When TiAsSeS [P-3m1] is calculated with r²SCAN, the net magnetization is 0.0 Bohr magnetons per atom.
When LaAgO₂ [R3̄m] is calculated with r²SCAN, the area-averaged γ of the equilibrium crystal shape (ECS) is 0.61 J/m², the area fraction of the dominant facet family in the Wulff shape is 85 %, the flatness of the Wulff polyhedron is 1, the elongation of the equilibrium crystal habit is 1.51, the sphericity of the equilibrium crystal shape is 0.83 and the 5 nm particle formation energy is -2.261 eV per atom.
We ran our DFT code (r²SCAN) on P-doped ZnTe (10^19.23 cm⁻³) grown at 1000 °C with an anion share of 0.23 (remark: in holes, at the solubility limit) and found that its base-10 logarithm of the doping limit per cm³ is 20.42.
When a (1 0 0) slab of HgInGaS₄ [I4̄] is calculated with band alignment in G0W0 (on r²SCAN's bands), the ionization energy (G0W0) is 7.90 eV and the depth of the G0W0 conduction band minimum below the vacuum level at the most stable surface is 5.23 eV.
When rock salt ZrC [Fm3̄m] is calculated with PBE, the crystal density is 6.57 g/cc, the E_hull (compound itself excluded from the hull) is -49 meV per atom, the E_coh per atom is 7.89 eV per atom and the density of states at the Fermi level is 0.15 per eV per atom. In the lab, ZrC (Fm-3m) shows a density of 6.73 g/cm³ (cubic, 293 K) and a cohesive energy of 1530 kJ/mol (B1).
We ran r²SCAN+rVV10 on Mo₅GeB₂ [I4/mcm] and found that its net magnetization is 0.0 Bohr magnetons per atom.
When Al₂TeS₂ [Cc] is calculated with r²SCAN+rVV10, the crystal density is 3.32 g/cc, the E_hull (compound itself excluded from the hull) is 74 meV per atom and the E_coh per atom is 4.17 eV per atom.
When the H-Si-CH₂-Si-CH₃ dimer configuration subjected to a strain of +1% is calculated with PBE, the steric and strain contribution to the energy is 0.44 eV per dimer and the ionisation energy is 3.85 eV.
We ran r²SCAN on Sr₂BiTaO₆ [R3] and found that its net magnetization is 0.0 Bohr magnetons per atom.
When GaSb grown in a hydrogen ambient (10^−1 bar, 500 °C, anion share 0.2) with Zn at a doping level of 10^16.1 cm⁻³ and given a post-growth anneal at 400 °C is calculated with VASP (PBEsol), the log10 hole carrier concentration (cm-3) is 19.46, the EA − EV is 0.0105 eV, the log10 concentration at the solubility limit (at./cm³) is 20.46 and the dopant supersaturation is -0.970 eV.
We ran r²SCAN on Ba₃AlGeF₅ [R3̄m] and found that its net magnetization is 0.0 Bohr magnetons per atom.
We ran r²SCAN+rVV10 on the (010) surface of ThCoGa4 [Cmcm] (no spin) and found that its surface formation energy is 1.5 J/m².